DFT results

manganese metagermanate [P6$_3$/mmc] was studied in DFT-r2SCAN, where its formation energy equals -1.73 eV per atom. Within DFT-r2SCAN, Cu1 Fe3 Ti4 [Im-3m] is found to have a formation energy of -0.17 eV per atom.